[HSE06] InGaZnO₄ (IGZO) (P2/m, no. 10), V_In defect, ordered cation arrangement, at the In site with 6 O nearest neighbours, mean distance 2.19 Å, net magnetization 2 μB in charge state -1 and 1 μB in charge state -2 (remark: one charge is never the lowest (negative U)): transition level above valence band (-1/-2) = 1.29 eV, transition level below conduction band (-1/-2) = 1.73 eV
[rev-vdW-DF2//r2SCAN+rVV10] unpassivated Ru(0001) surface, reaction Cl* + SiH3* → SiH3Cl (ligand's removal by a reducing agent's fragment; following SiH3Cl → SiH3* + Cl*; the grafted Si is bonded to three Ru of the surface), A = 1.01 nm² per surface cell (remark: not checked against measurements; a higher saddle may lie on the way; other bonds change too): overall barrier (largest rise from any state to a later one, desorption included) = 3.71 eV
[r2SCAN + Kubo-Greenwood on PBEsol geometries] AuAl (P2₁/m, no. 11), random substitution of aluminum by gold, Al-site fraction 12%, overall site fraction 6.0/100, no phonons, direction-averaged (remark: not checked against measurements; the perfect host distorts too; a cell changed shape, which a film might not allow): residual resistivity = 27.4 μΩ cm, residual resistivity per defect concentration = 4.6 μΩ cm per % of sites
[PBEsol] α-cristobalite SiO2(101) with 4.9 OCH3 per nm², band of the O-C stretch of CH3 bonded to O (mixed with the Si-O stretch of O bonded to C and Si; skeletal bend at Si bonded to four O; 8 modes per cell), 1.6 nm² cell (remark: not checked against measurements): infrared intensity (per cell, field normal to the surface) = 170 km/mol
[r2SCAN+rVV10] layered hexagonal (held flat) Al0.67Sc0.33N with Ga on 16.7% of the cation sites, clamped to the wurtzite phase's (0001) plane at -3% biaxial strain, one quasi-random Al24Sc16Ga8N48 cell: mean Bader charge of Al = 2.51 e, mean Bader charge of Sc = 1.85 e, mean Bader charge of Ga = 1.66 e, mean Bader charge of N = -2.15 e
[HSE06] monoclinic P21/c Hf₀.₇₅Zr₀.₂₅O₂ with 6.25% cation-site La doping and 1.56% of O sites vacant for charge compensation, relaxed lattice parameters and positions (zero stress), one Hf₂₃Zr₇La₂O₆₃ SQS, no configurational averaging: mean static permittivity (at fixed strain) = 18.4, lowest principal static permittivity (at fixed strain) = 15.7, middle principal static permittivity (at fixed strain) = 19.1, highest principal static permittivity (at fixed strain) = 20.4
[r2SCAN with spin–orbit coupling + Boltzmann transport with a constant mean free path] SnNb₃S₆ (P6₃/mcm, no. 193), at the r2SCAN equilibrium geometry (remark: the same calculation in r2SCAN missed its lab check; so anisotropic that a polycrystal's value can lie far from the mean; numerically unsure, as it hardly conducts in one direction): apparent carrier density from the size of the mean Hall coefficient at 295 K = 0.389 ×10²² cm⁻³
[harmonic transition-state theory on rev-vdW-DF2] the reaction SiHCl2* → SiCl2* + H* on Si-terminated NiSi2(111) (remark: this method missed its lab check on barriers): log10 of the forward rate constant in s⁻¹ (200 °C) = 3.8, log10 of the forward rate constant in s⁻¹ (300 °C) = 5.4, log10 of the forward rate constant in s⁻¹ (400 °C) = 6.4, log10 of the backward rate constant in s⁻¹ (300 °C, per site at unit coverages) = 6.8